Simulation summary

According to DFT-r2SCAN, UBiTe (P4/nmm) has a heat of formation of -0.85 eV/atom.
At the PET-OMat-S (machine-learned potential) level, MoWCr2Ni2 (Imm2) (1 + 1 superlattice) shows an average volume per atom of 12.6 Å³ per atom.